Computed values

## ZnAlInS2Te2 (space group C2)
r²SCAN results
mean distance from the Zn site to its 4 nearest neighbours: 2.515 Å

## Ag2ZnSnSe3Te (space group Cm)
GGA-PBEsol results
mean distance from the Zn site to its 4 nearest neighbours: 2.518 Å

## MgZn3TeSe3 (space group Cm)
GGA-PBEsol results
mean distance from the Zn site to its 4 nearest neighbours: 2.507 Å

## ZnCu2SiTe3S (space group Pc)
r²SCAN results
mean distance from the Zn site to its 4 nearest neighbours: 2.602 Å

## Zn3AsCl2Br (space group Pm)
GGA-PBEsol results
mean distance from the Zn site to its 4 nearest neighbours: 2.418 Å

## Mg2ZnSn3O6 (space group Cm)
HSE results
mean distance from the Zn site to its 4 nearest neighbours: 2.092 Å

## Zn4HgS4Te (space group Cm)
r²SCAN results
mean distance from the Zn site to its 4 nearest neighbours: 2.396 Å